DFT results

Hf3SSe5 in P3m1, trigonal, H_i⁰ center, 36-atom cell, from the pure elements
functional: PET-OMat-S+D3(BJ) (machine-learned potential)
formation energy: 0.71 eV

InN4Y3 in Cmmm, orthorhombic, O_i⁰ center, 32-atom cell, from the pure elements
functional: DFT (LDA)
remark: doubtful: it includes the strain energy of another functional's geometry
formation energy: -0.95 eV

O1-nickel(IV) oxide in P-3m1, trigonal, F_i⁰ center, 27-atom cell, Ni-rich
functional: PBE+D3(BJ)
formation energy: 1.84 eV

As3Ga7Sb4 in P1, triclinic, As_Ga⁰ center (site 1 of 7), 28-atom cell, from the pure elements
functional: DFT-PBEsol
formation energy: 1.48 eV

B20 GaPt, v_Ga⁰ center, 32-atom cell, Ga-rich
functional: PET-OMat-S (machine-learned potential)
formation energy: 1.70 eV

GeO8SiSn2 in Immm, orthorhombic, v_O⁰ center (next to 1 Si and 2 Sn), 24-atom cell, from the pure elements
functional: DFT-PBEsol
formation energy: 3.97 eV

MoNbSi6W in Fmm2, orthorhombic, v_Si⁰ center (next to 1 Mo, 3 Nb, 5 Si and 1 W), 27-atom cell, from the pure elements
functional: rSCAN
remark: doubtful: it includes the strain energy of another functional's geometry
formation energy: 2.82 eV

ordered Ta0.5Nb0.5W in P2/m, monoclinic, v_Ta⁰ center, 32-atom cell, from the pure elements
functional: SevenNet-l3i5 (machine-learned potential)
formation energy: 2.65 eV

Bi2S3Sb2Se3 in Cm, monoclinic, Sb_S⁰ center (site 2 of 3), 30-atom cell, from the pure elements
functional: r2SCAN+rVV10
remark: doubtful: it includes the strain energy of another functional's geometry
formation energy: 1.19 eV

GeSiSn in P3m1, trigonal, v_Ge⁰ center (next to 1 Ge and 3 Sn), 24-atom cell, from the pure elements
functional: DFT (LDA)
remark: doubtful: it includes the strain energy of another functional's geometry
formation energy: 1.87 eV

InGaN2 in P3m1, neutral In vacancy (site 2 of 3), 36-atom cell, from the pure elements
functional: PET-OMat-S (machine-learned potential)
formation energy: 5.75 eV

fcc titanium, H_i⁰ center, 27-atom cell, from the pure elements
functional: DFT-PBEsol
formation energy: -0.81 eV

GeSeSn4Te4 in Cm, monoclinic, Se_Sn⁰ center (site 4 of 4), 30-atom cell, from the pure elements
functional: PET-MAD-S 1.6 (machine-learned potential)
remark: doubtful
formation energy: 1.36 eV

cubic strontium titanium trioxide in Pm-3m, cubic, O_i⁰ center, 40-atom cell, from the pure elements
functional: MACE-MPA-0+D3(BJ) (machine-learned potential)
formation energy: 3.51 eV

AuCu3Sn4 in P2/m, monoclinic, v_Au⁰ center, 32-atom cell, from the pure elements
functional: DFT-PBEsol
remark: doubtful: it includes the strain energy of another functional's geometry
formation energy: 1.28 eV

D022 zirconium trialuminide, v_Zr⁰ center, 36-atom cell, Al-rich
functional: r2SCAN+rVV10
remark: doubtful: it includes the strain energy of another functional's geometry
formation energy: 1.37 eV

AlGaS3 in P-1, triclinic, v_Ga⁰ center, 30-atom cell, from the pure elements
functional: MACE-MPA-0 (machine-learned potential)
formation energy: 3.49 eV

Hf6ZrInN8 in I4/mmm, neutral N vacancy (next to 6 Hf), 32-atom cell, from the pure elements
functional: MACE-MPA-0 (machine-learned potential)
formation energy: 3.02 eV

fluorite-type Al2Cu in Fm-3m, cubic, N_i⁰ center, 24-atom cell, Al-rich
functional: DFT-PBEsol
remark: doubtful
formation energy: 0.86 eV

Mo3S6Se2Ta in P3m1, trigonal, Se_S⁰ center (site 1 of 6), 36-atom cell, from the pure elements
functional: vdW-DF
remark: doubtful: it includes the strain energy of another functional's geometry
formation energy: 0.88 eV

CNTi2 in Pmmn, orthorhombic, C_N⁰ center, 32-atom cell, from the pure elements
functional: DFT-PBEsol
formation energy: 2.09 eV

Al2AsGa2P3 in Pm, monoclinic, Al_Ga⁰ center (site 4 of 4), 32-atom cell, from the pure elements
functional: DFT-PBEsol
formation energy: -0.27 eV

half-Heusler BiCoZr, Bi_Zr⁰ center, 48-atom cell, from the pure elements
functional: r2SCAN+rVV10
remark: doubtful: it includes the strain energy of another functional's geometry
formation energy: 3.06 eV

germanium-I, v_Ge⁰ center, 32-atom cell, from the pure elements
functional: GFN1-xTB (tight binding)
remark: doubtful: it includes the strain energy of another functional's geometry
formation energy: 0.58 eV
experiment: Ge (diamond cubic, Fd-3m): vacancy formation energy = 2 eV (approximate, charged vacancies, quenching)

GeSi10Sn in Cm, monoclinic, Ge_i⁰ center, 36-atom cell, from the pure elements
functional: MACE-MPA-0 (machine-learned potential)
formation energy: 2.82 eV

rock salt caesium chloride in Fm-3m, cubic, v_Cl⁰ center, 32-atom cell, Cs-rich
functional: DFT-PBE
remark: doubtful: it includes the strain energy of another functional's geometry
formation energy: 0.42 eV

GeHf2O8Si in I-4, tetragonal, v_Hf⁰ center (site 2 of 2), 24-atom cell, from the pure elements
functional: DFT-r2SCAN
remark: doubtful: it includes the strain energy of another functional's geometry
formation energy: 18.61 eV

lead(IV) fluoride in I4/mmm, tetragonal, v_F⁰ center (2-fold site), 25-atom cell, Pb-rich
functional: PBE+D3(BJ)
formation energy: 0.43 eV

C4Hf3Nb in R-3m, rhombohedral, v_Nb⁰ center, 32-atom cell, from the pure elements
functional: PET-MAD-S 1.6 (machine-learned potential)
formation energy: 7.46 eV

Ga2NP in R3m, rhombohedral, H_i⁰ center, 28-atom cell, from the pure elements
functional: PET-MAD-S 1.6 (machine-learned potential)
formation energy: 0.16 eV

ordered Ge0.125Si0.875 in R3, rhombohedral, v_Si⁰ center (site 1 of 3), 32-atom cell, Ge-rich
functional: DFT-PBEsol
formation energy: 1.65 eV

NbWSe2Te2 in P3m1, neutral Se-on-W antisite, 24-atom cell, from the pure elements
functional: rev-vdW-DF2
formation energy: 3.51 eV